Task: estimate the r2SCAN+D3(BJ) result for CsScTe2 (No. 194).
Answer: electron effective mass 0.58 electron masses

Q: What does MS1 give for Na2HfWO6 (No. 148) (remark: doubtful)?
A: The electron effective mass is 0.54 electron masses.

Q: What does vdW-DF3-opt2 give for Nb3ReS8 (No. 160) (remark: doubtful: the gap is so narrow that the bands may be inverted)?
A: The electron effective mass is 1.35 electron masses.

Task: estimate the r2SCAN result for Sr3SSe2 (No. 164).
Answer: electron effective mass 0.40 electron masses

Task: estimate the r2SCAN result for BeO2 (Pa-3).
Answer: electron effective mass 1.71 electron masses

Task: estimate the optPBE-vdW result for GaAl4As3P2 (No. 160).
Answer: electron effective mass 0.16 electron masses

Q: What does r2SCAN+D3(BJ) give for Mg2ZnI6 (C2/m)?
A: The electron effective mass is 0.86 electron masses.

Task: estimate the r2SCAN result for AlB3N3P (No. 8).
Answer: electron effective mass 0.73 electron masses

Q: What does LDA give for CdPbTeO6 (P312)?
A: The electron effective mass is 0.20 electron masses.

Q: What does LDA give for GeSi9 (No. 82) (remark: doubtful)?
A: The electron effective mass is 0.26 electron masses.

Q: What does PBEsol give for K2Li2ZrTe4 (No. 21)?
A: The electron effective mass is 0.96 electron masses.

Q: What does optB88-vdW give for LuH2I (No. 166)?
A: The electron effective mass is 1.63 electron masses.

Task: estimate the TASK result for AlGa3Sb3P (R3m).
Answer: electron effective mass 0.17 electron masses

Task: estimate the rVV10 result for VPb2Br6 (No. 12) (remark: doubtful).
Answer: electron effective mass 0.82 electron masses

Q: What does PBEsol give for NaRhSSe (R3m)?
A: The electron effective mass is 0.29 electron masses.

Q: What does N12 give for YScAlN3 (P3m1) (remark: doubtful: the gap is so narrow that the bands may be inverted)?
A: The electron effective mass is 0.27 electron masses.

Task: estimate the PBEsol result for BaSnN2 (No. 122).
Answer: electron effective mass 0.28 electron masses

Task: estimate the r2SCAN result for Ag3CuS2 (No. 166).
Answer: electron effective mass 0.40 electron masses

Q: What does PBEsol give for Ba2TiPbO6 (No. 225)?
A: The electron effective mass is 0.38 electron masses.

Q: What does TASK give for Cs2SiCl6 (No. 225)?
A: The electron effective mass is 0.93 electron masses.

Q: What does r2SCAN give for Pb3ZnSe2Te2 (No. 38) (remark: doubtful)?
A: The electron effective mass is 0.20 electron masses.

Task: estimate the LDA result for NBrCl (P-1) (remark: doubtful).
Answer: electron effective mass 1.84 electron masses

Task: estimate the mBEEF result for Be2Ge2P3Bi (No. 5).
Answer: electron effective mass 0.32 electron masses

Task: estimate the PBEsol result for MgY2GeN4 (No. 121).
Answer: electron effective mass 0.27 electron masses